| Crystal | Space group | Case | Functional | Remark | Result |
|---|---|---|---|---|---|
| Al2Mo3O12 | Pbcn | Cl on O's site, site 8d at 0.17 0.14 0.19 | r²SCAN with HSE06 band edges | - | emission bandwidth at 300 K for hole capture by a center of charge 0 0.73 eV |
| SrGe2P2 | P4_2mc | P-site Si | r²SCAN with HSE06 band edges | - | PL FWHM (300 K, electron capture, initial charge 0) 0.27 eV |
| PtS | P42/mmc | interstitial S | r²SCAN with HSE06 band edges | - | PL FWHM (300 K, electron capture, initial charge +1) 0.29 eV |
| BeAl2SiN4 | I-42m | Tm on Al's site | r²SCAN with HSE06 band edges | - | PL FWHM (300 K, electron capture, initial charge +1) 0.61 eV |
| O3-NaRhO2 | R-3m | O vacancy | r²SCAN with HSE06 band edges | - | emission bandwidth at 300 K for hole capture by a center of charge -1 0.40 eV |
| Si2ON2 | Cmc21 | interstitial Cr | r²SCAN with HSE06 band edges | - | PL FWHM (300 K, electron capture, initial charge +2) 0.77 eV |
| GaAl3N4 (gallium aluminum nitride) | Pmn2_1 | Ga-site Mg | r²SCAN with HSE06 band edges | further charges may be stable | PL FWHM (300 K, electron capture, initial charge 0) 0.53 eV |
| CaGa2S4 (calcium gallium sulfide) | Fddd | Ga-site Ni, site 32h at 0.12 0.26 0.75 | r²SCAN with HSE06 band edges | - | PL FWHM (300 K, electron capture, initial charge 0) 0.39 eV |
| Ag2HgSiS4 | I-42m | S-on-Hg antisite | r²SCAN with HSE06 band edges | further charges may be stable | emission bandwidth at 300 K for hole capture by a center of charge -2 0.27 eV |
| Ag2GaAlO4 | P-3m1 | Ga on Ag's site | r²SCAN with HSE06 band edges | further charges may be stable | emission bandwidth at 300 K for hole capture by a center of charge 0 0.41 eV |
| Li2CN2 (dilithium cyanamide) | I4/mmm | Li-site Ca | r²SCAN with HSE06 band edges | - | emission bandwidth at 300 K for hole capture by a center of charge 0 0.61 eV |
| InS (indium(II) sulfide) | Pnnm | vacancy on the S sublattice | r²SCAN with HSE06 band edges | - | PL FWHM (300 K, electron capture, initial charge +1) 0.49 eV |